Simulation summary

Compound & Symmetry & Case & Method & Electronic DOS in a window of about ±0.2 eV centered on the Fermi energy [states/eV per atom] \\
\hline
TaSnPt2Se8 & Pm & sheet, 2 layers & rVV10 & 0.274 \\
Pd$_4$Cu$_5$ & I4/mmm & (110) slab, 17.0-Å-thick slab & r²SCAN+rVV10 & 0.491 \\
La2PdGa & P4/mmm & (110) surface, 5.1 Å film & r²SCAN+SOC & 1.001 \\
VCr5 & Cmmm & - & TM & 0.560 \\